First-principles data

## interfacial N at coincident Cu(111)/Ru(0001), most favourable solute site, one atom per 0.72 nm² of interface, 13:12 surface-cell matching, twisted by 16.1°, Ru lattice strained -2.7% and -2.7%
r2SCAN results
remark: an idealized interface, with no sites tried inside the Ru
distance from the N solute to the nearest Ru atom: 1.95 Å
distance from the N solute to the nearest Cu atom: 1.97 Å
net atomic charge of the N solute (Bader): -1.11 e
Voronoi cell volume of the N solute: 8.4 Å3

## nitrogen impurity at the (11-24)[1-100] symmetric tilt boundary in hexagonal close-packed ruthenium, most stable solute configuration, Γ = 1/0.65 atoms/nm²
r2SCAN results
distance from the N solute to the nearest Ru atom: 1.90 Å
net atomic charge of the N solute (Bader): -1.02 e
Voronoi cell volume of the N solute: 10.3 Å3